Computed values

When an Al atom (in CH3AlCl; bonded to C and Cl, and to 2 N and Al of the surface) of reacted AlMe2Cl (split into CH3AlCl (on Al and N) and CH3 (on Al)) on clean AlN(101̄0) (surface coverage 1.08 nm⁻²) is calculated with PBEsol ΔSCF on r2SCAN+rVV10 geometries (remark: its lab check passed, but had no case like this; its calibration, in a metal, may not carry over; other products may be lower), the binding energy E_b of the aluminum 2p3/2 level with respect to the vacuum level of the surface without adsorbates (calibrated to one measured line) is 78.75 eV.
When aqueous-phase [Ni(CH₅N)(H₂O)₅]2+ (octahedral, triplet, ligand bound by 1 amine N; ligand, in any protonation state: methylamine) is calculated with ωB97M-V/SMD//B3LYP-D4 with no outer waters, the E(HOMO) is -10.155 eV, the E_LUMO (possibly a diffuse state) is 0.430 eV, the solvation free energy (continuum model) is -880.6 kJ/mol and the electric dipole moment μ (centre-of-mass origin) is 2.52 D.